First-principles data

Within r²SCAN, a (110) slab of ZrIrGa2 (Cmcm, No. 63) (7.7 Å thin film) is found to have an average nearest-neighbor distance of 2.532 Å, a z_max − z_min of the slab's atomic positions of 6.375 Å and a shortest interatomic contact of 2.508 Å.
A two-dimensional crystal of AsP (R-3m, No. 166) (1 layer thick) was studied in r2SCAN+D3(BJ), where its average nearest-neighbor distance equals 2.366 Å, its thickness excluding van der Waals radii equals 1.301 Å and its lattice parameter a equals 3.423 Å.
Within PBEsol, a (010) film of Mg2CuNiGe2 (about 12 Å thick ({001} on the underlying tetragonal axes), with Zn for the outermost Mg) is found to have an average nearest-neighbor distance of 2.496 Å, a thickness excluding van der Waals radii of 9.436 Å and a minimum distance d_min from a substitution site to any atom in the rest of the slab of 2.468 Å.
The (001) surface of CaMg2Cu2 (C2/m) (10.0 Å film) was studied in r²SCAN, where its average nearest-neighbor distance equals 2.620 Å, its z_max − z_min of the slab's atomic positions equals 9.143 Å and its shortest interatomic contact equals 2.419 Å.
A (100) slab of Sc2Mn2CSi2 (I4/mmm, No. 139) (9.4 Å thin film) was studied in r²SCAN, where its average nearest-neighbor distance equals 2.171 Å and its shortest interatomic contact equals 1.875 Å.
Within HSE06, a (110) slab of In2GeTe (I-42d, No. 122) (9.0 Å thin film) is found to have an average nearest-neighbor distance of 2.694 Å, a z_max − z_min of the slab's atomic positions of 7.803 Å and a shortest interatomic contact of 2.605 Å.
Within r²SCAN, a (100) slab of TaRhNiCu (I-4m2, No. 119) (7.6 Å thin film) is found to have an average nearest-neighbor distance of 2.560 Å, a z_max − z_min of the slab's atomic positions of 5.863 Å and a shortest interatomic contact of 2.491 Å.
A (010) slab of NbVO5 (P21/m, No. 11) (3.7 Å thin film) was studied in HSE06, where its average nearest-neighbor distance equals 1.715 Å, its z_max − z_min of the slab's atomic positions equals 2.224 Å and its shortest interatomic contact equals 1.570 Å.
A (001) slab of ZrCo4Ge6 (I-42m, No. 121) (12.8 Å thin film) was studied in r²SCAN, where its average nearest-neighbor distance equals 2.342 Å, its z_max − z_min of the slab's atomic positions equals 12.33 Å and its shortest interatomic contact equals 2.228 Å.
A sheet of RhPoAt (C2/m) (3 layers) was studied in r2SCAN+D3(BJ), where its average nearest-neighbor distance equals 2.739 Å, its thickness excluding van der Waals radii equals 15.79 Å and its average spacing between neighboring layers equals 6.266 Å.
Within r2SCAN+rVV10, a two-dimensional crystal of ordered W0.5Mo0.5O3 (Pm, No. 6) (2L) is found to have an average nearest-neighbor distance of 1.776 Å, a thickness excluding van der Waals radii of 13.28 Å and an average spacing between neighboring layers of 6.972 Å.
Within r²SCAN, a (100) slab of Nb8Au (I4/mmm, No. 139) (9.7 Å thin film) is found to have an average nearest-neighbor distance of 2.752 Å, a z_max − z_min of the slab's atomic positions of 8.136 Å and a shortest interatomic contact of 2.638 Å.